First-principles data

HSE06 hybrid DFT run on RbPbCo₂Cl₈ (R3̄) finished: maximum magnitude of the atomic-sphere moment μ(Co) = 2.63 μB, maximum magnitude of the atomic-sphere moment μ(Cl) = 0.13 μB, maximum magnitude of the atomic-sphere moment μ(Pb) = 0.13 μB
HSE06 hybrid DFT run on ZnVP₂O₇ (P1̄) finished: maximum magnitude of the atomic-sphere moment μ(V) = 2.27 μB